Q: What does rVV10 give for RuMnTe4 [P2/m]?
A: The magnetization M is 0.48 μB per atom.